Fe6ZnInN2 (R-3m) | r²SCAN | optical absorption per unit volume of a small spherical particle in water between 400 and 700 nm 13 μm²/μm³ | optical absorption per unit volume of a small spherical particle in water between 700 and 1350 nm 6.0 μm²/μm³
V12MoSi3 (Pmmm) | r²SCAN | optical absorption per unit volume of a small spherical particle in water between 400 and 700 nm 11 μm²/μm³ | optical absorption per unit volume of a small spherical particle in water between 700 and 1350 nm 3.1 μm²/μm³